First-principles data

zinc aluminum vanadium oxide (Zn4AlVO8) (P2/m) / DFT (PBE) / shortest distance from Al to its first shell of neighbours: 1.919 Å / longest distance from Al to its first shell of neighbours: 1.960 Å
cupric oxide (P4_2/mnm) / DFT (LDA) / density of states within about 0.2 eV of the Fermi level: 0.998 states/eV per atom
Nb2S3Se (Pm) / PBE+D3(BJ) / energy of formation: -1.10 eV per atom
GeZnO2 (Pmc2_1) / r2SCAN+rVV10 / hole mass (harmonic mean over directions): 1.011 m_e